Computed values

PBEsol predicts that tetragonal Co2Y3C2 (I-4m2) has a density of 5.43 g/cm³ and a states at Fermi level of 0.76 per eV per atom.
r2SCAN+U predicts that cubic V2BO4 (Fd-3m) has a density of 4.97 g/cm³ and a states at Fermi level of 0.10 per eV per atom.
r²SCAN gives orthorhombic InBa2KS4 (Ama2) a density of 4.15 g/cm³, an energy above competing phases of 63 meV/atom and a cohesive energy of 4.13 eV/atom.
r2SCAN+rVV10 predicts that rhombohedral BiCsS2 (R-3m) has a density of 5.60 g/cm³, an energy above competing phases of -34 meV/atom and a cohesive energy of 3.30 eV/atom.
r2SCAN+U gives RbFeF4 (P4/mmm) a density of 3.71 g/cm³ and an energy above competing phases of 18 meV/atom.
r2SCAN+rVV10 gives TlCl2 (I-42m) a density of 4.68 g/cm³, an energy above competing phases of 41 meV/atom and a cohesive energy of 2.67 eV/atom. When TlCl2 (scheelite type, I41/a) is measured, the density is 4.64 g/cm³.
PBE gives BaU2Te6 (Immm) a density of 7.38 g/cm³, an energy above competing phases of 23 meV/atom, a cohesive energy of 4.06 eV/atom and a states at Fermi level of 0.75 per eV per atom.
PBE predicts that KLuCl4 (P2/c) has a density of 3.01 g/cm³, an energy above competing phases of 16 meV/atom and a cohesive energy of 4.00 eV/atom.